Within r2SCAN + SOC, conduction-band electrons in Li3SmBi2 [P-3m1] (remark: The undoped crystal's own electrons and holes change the coefficient by 10 μV/K or more up to 10²¹ per cm³ at 300 K, up to 10²¹ at 600 K and up to 10²¹ at 900 K, and the second set's often at heavier doping and lower temperature too. Those values hang on the overlap, and on giving electrons and holes the same relaxation time. r2SCAN can close a real gap. In the DFT code and without spin-orbit coupling, HSE06 gives these bands no gap) is found to have a thermopower S with 1e+18 carriers/cm³ at 300 K of -14 uV/K, a thermopower S with 1e+19 carriers/cm³ at 300 K of -14 uV/K, a thermopower S with 1e+20 carriers/cm³ at 300 K of -18 uV/K and a thermopower S with 1e+21 carriers/cm³ at 300 K of -35 uV/K. Mobile holes (h⁺) in AgAuCl4 [C2/c] was studied in HSE06 + SOC, where its thermopower S with 1e+18 carriers/cm³ at 300 K equals 575 uV/K, its thermopower S with 1e+19 carriers/cm³ at 300 K equals 379 uV/K, its thermopower S with 1e+20 carriers/cm³ at 300 K equals 206 uV/K and its thermopower S with 1e+21 carriers/cm³ at 300 K equals 107 uV/K. Within HSE06 + SOC, mobile holes (h⁺) in K3VO2(SO4)2 [P2_1] (remark: The holes are so heavy that they may hop rather than move in bands, which the calculation assumes) is found to have a thermopower S with 1e+18 carriers/cm³ at 300 K of 776 uV/K, a thermopower S with 1e+19 carriers/cm³ at 300 K of 577 uV/K, a thermopower S with 1e+20 carriers/cm³ at 300 K of 378 uV/K and a thermopower S with 1e+21 carriers/cm³ at 300 K of 171 uV/K. Within r2SCAN + SOC, conduction-band electrons in LaTeF [P6_3/mmc] is found to have a thermopower S with 1e+18 carriers/cm³ at 300 K of -357 uV/K, a thermopower S with 1e+19 carriers/cm³ at 300 K of -173 uV/K and a thermopower S with 1e+20 carriers/cm³ at 300 K of -54 uV/K.